Simulation summary

compound  space group  case  theory  result
HfTe2  P-3m1  -  LDA (VWN)  density of states N(E) averaged over approximately EF ± 0.2 eV 0.309 states/eV per atom; Fermi velocity averaged over the Fermi surface 5.172 10⁵ m/s
CdMgZn4O6  R3  -  PBEsol  direction-averaged hole mass mh (harmonic mean) 0.475 m_e; mixing energy relative to CdZn5O6 and CdMg5O6 in the R3 structure -1.505 meV per atom
orthorhombic PtSi(100) surface  Pnma  d_slab = 11.3 Å  MACE-MPA-0 (machine-learned potential)  surface energy γ 1.46 J/m^2
Fe2PtPd(100) surface  I4/mmm  d_slab = 7.6 Å  r2SCAN+rVV10  density of states N(E) averaged over approximately EF ± 0.2 eV 0.759 states/eV per atom; spin polarization ratio near the Fermi energy -66.74 %; maximum local spin moment 3.333 μB